DFT results

r2SCAN gives polar orthorhombic (Pca21) Hf0.5Zr0.5O2 (clamped to the polar phase's (111) plane at -1% biaxial strain, in its own lowest orientation, one quasi-random Hf16Zr16O64 cell) (remark: not checked against measurements) an energy relative to the polar Pca21 film of 0.0 meV per formula unit.
ωB97M-V/SMD//B3LYP-D4 gives the first transition state in the aqueous cleavage of the Si-H bond of Si(OSiH3)3-H (a cluster model of silicon's native oxide) by F⁻ with NH4⁺ (3 further explicit waters, etchant at 1 mol/L, its parts already together, associative path; at this point: Si-F forms) a Si-H Wiberg bond order (bond to the leaving group) of 0.83, an intrinsic atomic orbital charge on the central Si of 1.64 e, an intrinsic atomic orbital charge on the leaving H of -0.21 e and a Si-F Wiberg bond order (forming bond) of 0.18.
r2SCAN predicts that the complex formed by a sodium interstitial defect and carbon at the oxygen position (Naᵢ–C_O) in low quartz (SiO₂) (charge -1, atom: C with 3 Si at 1.75 to 1.76 Å, part of the defect) has a Bader charge of C (ground state) of -2.78 e.
r2SCAN predicts that oxygen at a Σ5 coincidence-site-lattice symmetric tilt boundary in fcc Cu, (210) plane and [001] tilt axis (interstitial, 1.17 solute atoms/nm²) has a shortest O-Cu distance of 1.94 Å, a Bader charge of the O solute of -1.11 e and an expansion normal to the boundary, relative to the clean one of 0.06 Å.
r2SCAN gives molybdenum at the silicon position (Mo_Si) in 3C-SiC (in the q = +2 charge state) an on-site force constant of Mo (in any direction) of 33.8 eV/Å².
r²SCAN+rVV10 gives acetylacetone (enol) adsorbed on hydroxylated monoclinic HfO2(-111), with 2.3 terminal OH, 2.3 bridging OH and 2.3 H2O per nm² (coverage 0.76 per nm², intact) (remark: at best metastable, as a reacted form is lower in r2SCAN+rVV10) a shortest bond from adsorbate O to surface Hf of 2.23 Å, a shortest hydrogen bond (O-H···O, from the surface's H to the acceptor) of 1.90 Å, a largest change in O-H bond length on adsorption of -0.038 Å and a largest change in C-C bond length on adsorption of -0.014 Å.
r²SCAN+rVV10 predicts that wurtzite AlN containing 4.17 at.% indium relative to total cations (relaxed lattice parameters and positions (zero stress), one Al₄₆In₂N₄₈ SQS, no configurational averaging) (remark: not checked against measurements) has a lattice constant a of 3.121 Å and a lattice constant c of 5.006 Å.
rev-vdW-DF2 predicts that CCHCHCCHCO adsorbed on the Ir (111) facet (remark: this method missed its lab check) has a formation energy (against CH4(g), H2O(g) and H2(g)) of 6.12 eV.
optB88-vdW//rev-vdW-DF2 predicts that the loss of one I atom from adsorbed MoI₂ to the Mo(110) surface, leaving MoI* and I*, at a nitrogen precoverage of 10.7 atoms per nm² (lateral cell area: 1.12 nm²) (remark: the same calculation in rev-vdW-DF2 missed its lab check on clean surfaces' barriers; the layer rearranges into a lower form than its reference; the surface itself rearranges; the layer has a lower arrangement that the search missed; the barrier may be too high, as the path starts above the reactants' lowest state; the layer rearranges into a higher form than its reference, and a lower one may exist) has a reverse activation barrier from the separately adsorbed products of 1.65 eV.
r²SCAN+rVV10 gives a short-circuited Cu(111)/wurtzite GaN(0001)/Cu(111) capacitor (film thickness 8 cation planes, face-centered cubic copper strained in-plane to match the film, atomically sharp interfaces, single-domain state) (remark: not checked against measurements) an out-of-plane polarization in the film's middle as a share of the bulk's of 100 %.
HSE06 on r²SCAN geometries gives an In atom (bonded to 5 O; 3.50 Å from the defect) at an O vacancy (charge 0; the missing O was bonded to 4 Ga; nearest metals Ga at 1.3 Å, Ga at 1.6 Å, Ga at 2.3 Å, Ga at 2.3 Å and Ga at 3.4 Å) in amorphous In-Ga-O with In:Ga = 1:5 (remark: such values missed their lab check, which had only other elements; a learned potential made the glass) a quadrupole coupling C_Q of ¹¹⁵In of 336 MHz.
HSE06 predicts that an O vacancy near the interface of SiO2 on the polar faces of GaN (5.9 Å into the amorphous SiO2 from interface 2, the N face, (000-1), of GaN against SiO2, at a site bonded to 2 Si) (remark: one site in one model; a metastable level; includes a wider rearrangement of the stack; not converged with the cell's size; this method missed its lab check; includes rebonding) has a mass-weighted displacement ΔQ between the charge states (+1/0) of 26.6 amu^½ Å.
PBE0-D3(BJ)/SMD//B3LYP-D4 gives the aqueous cleavage of the Si-O bond of Si(OH)3-OSiH3 (a cluster model of SiO2) by acetic acid (3 further explicit waters, etchant at 1 mol/L, associative path) (remark: this method missed its lab check; in ωB97M-V/SMD it lies below a neighboring minimum, so is no barrier from that side) a Gibbs energy of the second transition state relative to the separated reactants (Si-O breaks and H transfer, 25 °C) of 79.9 kJ/mol.
r²SCAN+rVV10 predicts that a freestanding Hf₀.₅Zr₀.₅O₂ membrane with (010) faces and 2 cation layers, derived from the centrosymmetric Pbcn polymorph (pristine surface, alternating planes of hafnium and zirconium, indexed using lattice parameters 4.9, 5.7 and 5.2 Å) (remark: not checked against measurements; it may have no barrier to the lower form; only metastable) has a mean cation Bader charge in cation layer 1 (counted from the face with the higher vacuum level) of 2.53 e and a mean cation Bader charge in cation layer 2 (counted from the face with the higher vacuum level) of 2.54 e.
RPBE//r²SCAN+rVV10 gives the reaction CH2* → CH* + H* (decomposition of an adsorbed fragment; the group's H moves to a surface Si atom that is bonded to its site) bridging neighbouring atoms of two dimers in one row (Si and Si) on Si(001)-(2×1), bare except at the reaction site (lateral cell area of 2.36 nm²) (remark: not checked against measurements; a state with two lone dangling bonds may have a lower, spin-polarized form) a reaction energy of 0.70 eV.
transition-state theory on rev-vdW-DF2//r²SCAN+rVV10 predicts that the reaction triazole → C2H2N3* + H* (by N-H scission, on the surface's metal atoms; triazole = 1,2,4-triazole) on clean TiN(100) (lateral cell area 1.16 nm², under 10 Pa of gas) (remark: this method missed its lab check on sticking probabilities; with estimated vibrations) has a Arrhenius activation energy of the reaction from the adsorbed state (250 °C) of 0.90 eV, a log10 of the rate constant of the reaction from the adsorbed state in s⁻¹ (250 °C) of 4.2, a log10 of the reverse rate constant in s⁻¹ (250 °C) of -0.2 and a log10 of the reaction probability per collision (250 °C) of -3.7.
r²SCAN ΔSCF on HSE06 geometries gives a C atom (bonded to 4 Si at 1.72 to 1.85 Å; 7.1 Å from the defect's centre; 1.8 Å into the 4H-SiC from the interface at the Si face (0001) of 4H-SiC) at interstitial H (charge -1; 5.3 Å into the amorphous SiO2 from the interface at the Si face (0001) of 4H-SiC) in a stack of 4H-SiC substrate with its polar faces covered by nitrided SiO₂ (remark: atoms' shifts narrowly missed their lab check; one small model of the interface; atoms move off their sites) a core-level C 1s binding-energy shift (relative to the same atom without the defect) of -0.24 eV.
PBEsol + Landauer transport gives the hcp Ru(0001) / 7 Cl atoms per nm² / hcp Ru(0001) junction (listed from the bottom up, close-packed rows parallel) (remark: the same calculation in r2SCAN missed its lab check on sharp joins of pure metals; an idealized interface) a specific resistance of 0.895 fΩ m², a mean electron reflection probability of 60.2 % and a Landauer conductance per area of 0.6724 ×10¹⁵ S/m².
LC-ωPBE + transition-state theory with a kT/h prefactor gives an unsaturated bond on a Si atom bonded to three other Si atoms, close to the interface of HfO₂ on Si(001) (0.6 Å into the Si from interface 1, the upper (001) face of Si against HfO2, total charge 0, reaction: Si• + H2O → Si-OH + H) (remark: one path at one site in one model; the released atom ends up bonded, not free; an end point may not be fully relaxed; more than one step, with one saddle converged; not checked against measurements) a log10 of the zero-point-corrected forward rate per second (at 125 °C) of -4.0, a log10 of the zero-point-corrected forward rate per second (at 400 °C) of 3.1, a log10 of the zero-point-corrected reverse rate per second (at 125 °C) of -0.3 and a log10 of the zero-point-corrected reverse rate per second (at 400 °C) of 5.3.
rev-vdW-DF2 gives the reaction Mo((CH3)3CN)2(N(CH3)2)(NH2)* + H* → Mo((CH3)3CN)2(NH2)* + HN(CH3)2* on Mo/N-terminated β-Mo2N(001) (remark: the program warned about an electronic state; the saddle is only one stage's, and another may be higher; DFT didn't follow the whole path) a Mo-N distance in the transition state (breaking bond) of 2.31 Å, a N-H distance in the transition state (forming bond) of 1.34 Å, a magnitude of the transition state's imaginary frequency (rigid slab) of 1035 cm-1, a net Bader charge on the adsorbate in the transition state of -1.16 e and a zero-point correction to the forward barrier of 0.05 eV.
ωB97M-V//ωB97X-D3(BJ) gives the fragmentation pathway [InFI₂]⁺ → InI₂ + [F]⁺ (gas phase) (remark: not checked against measurements) a dissociation energy at 0 K of 12.12 eV.
RPBE//rev-vdW-DF2 predicts that the surface step AlH(CH₃)₂Br* + TaBr₄* → Ta(CH₃)Br₄* + AlH(CH₃)Br* on the aluminum-terminated (110) face of Al₃Ta (remark: this method puts whole depositions too far uphill) has a reaction energy (each species adsorbed separately) of 0.74 eV.
HSE06 ΔSCF predicts that an N atom (bonded to 3 Si at 1.68 to 1.71 Å; 3.6 Å into the amorphous Si3N4 from the interface at the N face (000-1) of Al0.25Ga0.75N) in a stack of Si₃N₄/Al₀.₂₅Ga₀.₇₅N (polar faces) (remark: atoms' shifts narrowly missed their lab check; one small model of the interface; includes this model's interface dipole) has a core-level N 1s binding-energy shift (relative to the mean line inside the Al0.25Ga0.75N) of -0.17 eV.
transition-state theory on HSE06-D3(BJ)//r²SCAN+rVV10 predicts that the reaction N2H4(g) → N2H3* + H* (dissociative adsorption; N2H3 goes to the Al atom and H to the N atom) at two bonded surface atoms (bare Al and bare N) on clean AlN(10-10) (1.23 nm² cell) (remark: r2SCAN+rVV10 missed its lab check on barriers) has a log10 of the rate constant of crossing the barrier in s⁻¹ (from the adsorbed state, 1100 °C) of 11.6, a log10 of the rate constant of crossing the barrier in s⁻¹ (from the adsorbed state, 1350 °C) of 11.9 and a log10 of the rate constant of crossing the barrier in s⁻¹ (from the adsorbed state, 1600 °C) of 12.1.
PBE0-D3(BJ)//ωB97X-D3(BJ) gives the gas-phase dissociative electron attachment e⁻ + InHEt → InH⁻ + C2H5 (remark: not checked against measurements) a thermochemical threshold energy at 0 K of 0.55 eV.
r2SCAN gives Sn₃GaZr₅ [P6₃/mcm] (geometry optimized at the r²SCAN level) a product ρλ of resistivity and mean free path (constant mean free path, along a) of 35.4 ×10⁻¹⁶ Ω m², a product ρλ of resistivity and mean free path (constant mean free path, along c) of 12.6 ×10⁻¹⁶ Ω m² and a product ρλ of resistivity and mean free path (constant mean free path, from the conductivity's mean over directions) of 22.1 ×10⁻¹⁶ Ω m².
scalar-relativistic CCSD(T) predicts that the O + Ne system (two neutral atoms in free space) (lowest-energy state found, with respect to the isolated atoms) (remark: not checked against measurements) has an interaction energy (0.3 Å apart) of 863.1 eV, an interaction energy (0.35 Å apart) of 600.9 eV, an interaction energy (0.4 Å apart) of 423.8 eV, an interaction energy (0.45 Å apart) of 302.7 eV, an interaction energy (0.5 Å apart) of 219.3 eV and an interaction energy (0.6 Å apart) of 118.6 eV.
PBEsol predicts that Al substituting for Si at the coincidence interface of Si-terminated CoSi2(111) with Ti(0001) (one solute atom per 0.86 nm², matched at 7:12 surface cells, rotated by 10.9°, Ti strained by -2.2% and -2.2%) (remark: the same calculation in r2SCAN missed its lab check; an idealized interface, with no sites tried inside the Ti; the partner has distorted; the fracture surfaces are metastable; the interface was relaxed in a higher electronic state; the conductor would break within itself first) has a Rice-Wang change in the work of separation per solute atom (negative if embrittling) (solute on the CoSi2 fracture surface) of 0.28 eV.
ωB97X-D3(BJ) gives the entrance-channel complex of Si(OCH₃)₃(CH₂CH₂CH₃)(g) + Si(OH)(NH₂)₃(g) → Si(NH₂)₃(OSi(OCH₃)₂(CH₂CH₂CH₃))(g) + CH₃OH(g) (singlet; second reactant: a molecular model of a silanol on nitride; surface modeled: silicon nitride) a Si-O distance (bond that the reaction breaks) of 1.64 Å, a Si-O Mayer bond order (bond that the reaction breaks) of 1.12, a H-O distance (bond that the reaction breaks) of 0.97 Å, a H-O Mayer bond order (bond that the reaction breaks) of 0.92, a Si-O distance (bond that the reaction forms) of 3.77 Å and a Si-O Mayer bond order (bond that the reaction forms) of 0.00.
LAK on r²SCAN geometries predicts that an H atom (of a hydroxyl; nearest O at 1.005 and 1.58 Å; its O has In at 2.12 Å (which has 6 O), Zn at 2.15 Å (5 O), In at 2.34 Å (6 O)) at interstitial H (charge +1; as a hydroxyl; nearest metals In at 2.5 Å, In at 2.7 Å, In at 2.8 Å, Zn at 2.8 Å and In at 2.9 Å) in a-InGaZnO (In:Ga:Zn = 2:1:2) (remark: such values missed their lab check, which had only other elements; a learned potential made the glass; includes a lasting rearrangement of the glass) has a quadrupole coupling C_Q of ²H of 0.175 MHz and a field-gradient asymmetry η of 0.04.
r²SCAN ΔSCF gives a Ga atom (with a share of the trapped electrons; neighbours O at 1.88, 1.93 and 1.94 Å; nearest metal Ga at 2.47 Å; 2.36 Å from the defect) at interstitial H (charge -1; as a hydroxyl; nearest metals Ga at 2.4 Å, Ga at 2.4 Å, Zn at 2.9 Å, Ga at 2.9 Å and Ga at 3.3 Å) in amorphous Ga-Zn-O with Ga:Zn = 5:1 (remark: not checked against measurements; a learned potential made the glass; metals trap two of the electrons, and in HSE06 such forms are almost never as stable as charge +1; without the cell's charged background, about 0.2 eV higher per unit of positive charge) a core-level Ga 2p binding-energy shift (relative to its element's mean in the defect-free film) of -0.25 eV.
r2SCAN predicts that ZrN [Fm-3m] (under [100] uniaxial tensile stress) has a volume change (at 1% tensile strain) of 0.6 %, a volume change (at 2.5% tensile strain) of 1.6 %, a volume change (at 5% tensile strain) of 3.4 % and a volume change (at 7.5% tensile strain) of 5.1 %.